MoB (I41/amd), +3% uniaxial strain along [001], other dimensions held | r²SCAN | density of states within about 0.2 eV of the Fermi energy: 0.334 states/eV per atom | ΔE vs. the undeformed cell: 15.49 meV per atom | uniaxial tensile stress (negative in compression): 15.37 GPa
FeCo₂PtN (#123), +1% biaxial strain in the (001) plane | LDA | density of states within about 0.2 eV of the Fermi energy: 1.014 states/eV per atom | spin polarisation in the vicinity of the Fermi level: -45.61 % | maximum site-projected spin moment: 2.331 μB | ΔE vs. the undeformed cell: 3.539 meV per atom | average in-plane stress (tensile positive): 5.207 GPa
Fe₂CoB₂ (#71) | r²SCAN | density of states within about 0.2 eV of the Fermi energy: 0.593 states/eV per atom | spin polarisation in the vicinity of the Fermi level: -60.28 % | maximum site-projected spin moment: 2.308 μB
Ta₆Mo (#139) | HSE06 | density of states within about 0.2 eV of the Fermi energy: 0.918 states/eV per atom
CoPtNi₂Al₄ (#99) | LDA | density of states within about 0.2 eV of the Fermi energy: 0.498 states/eV per atom | maximum site-projected spin moment: 0.000 μB | spin polarisation in the vicinity of the Fermi level: 5.86 %
HfTiP (#189), +1% uniaxial strain along [11-20] | HSE06 | density of states within about 0.2 eV of the Fermi energy: 0.466 states/eV per atom
Zr4Pd5In (P4/mmm), +2% uniaxial strain along [110] | PBEsol | density of states within about 0.2 eV of the Fermi energy: 0.899 states/eV per atom | ΔE vs. the undeformed cell: 1.612 meV per atom | uniaxial tensile stress (negative in compression): 1.583 GPa
RhAgNiAl₅ (#156), at 6 GPa | PBEsol | density of states within about 0.2 eV of the Fermi energy: 0.218 states/eV per atom